Computed values

Pb3Se4 in Pbam, orthorhombic | PET-MAD-S 1.6 (machine-learned potential) (remark: without LO-TO splitting) | highest zone-center phonon frequency: 169 cm-1